First-principles data

Within transition-state theory on RPBE//r2SCAN+rVV10, the reaction O-GeMe3* + O3 → O-GeMe2(OOOMe)* (oxidant's insertion; following O-H* + GeMe4 → O-GeMe3* + CH4; the grafted Ge is bonded to one O of the surface) on alpha-cristobalite SiO2 (101) surface, single silanol coverage 4.9 /nm² (A = 1.63 nm² per surface cell) (remark: not checked against measurements; its electronic state is in doubt; one determinant describes ozone poorly) is found to have a log10 of the rate of crossing the barrier in s⁻¹ (from the gas at 1 Torr, per free site, 100 °C) of -16.6, a log10 of the rate of crossing the barrier in s⁻¹ (from the gas at 1 Torr, per free site, 200 °C) of -12.7, a log10 of the rate of crossing the barrier in s⁻¹ (from the gas at 1 Torr, per free site, 300 °C) of -10.2 and a log10 of the rate of crossing the barrier in s⁻¹ (from the gas at 1 Torr, per free site, 400 °C) of -8.4.
Within transition-state theory on rev-vdW-DF2//r2SCAN+rVV10, the etch step (*Ge)2(*GeH)Ge(OH) + HF(g) → (*Ge)(*GeH)GeF(OH) + *GeH (HF breaking the Ge-Ge back bond) on (2×1)-reconstructed Ge(100) surface with one OH/H pair on every dimer and all OH on the same side of the row (the Ge atom with initial neighbours O 1.80 Å, Ge 2.44 Å, Ge 2.45 Å, Ge 2.52 Å, cleaving its 2.44 Å bond, 1.28 nm² slab cell) (remark: r2SCAN+rVV10 missed its lab check on barriers) is found to have a log10 of the rate of crossing the barrier in s⁻¹ (from the gas at 1 Torr, per free site, 250 °C) of -6.5, a log10 of the rate of crossing the barrier in s⁻¹ (from the gas at 1 Torr, per free site, 600 °C) of -2.9, a log10 of the rate constant of crossing the barrier in s⁻¹ (from the adsorbed state, 25 °C) of -15.2, a log10 of the rate constant of crossing the barrier in s⁻¹ (from the adsorbed state, 250 °C) of -3.2 and a log10 of the rate constant of crossing the barrier in s⁻¹ (from the adsorbed state, 600 °C) of 3.2.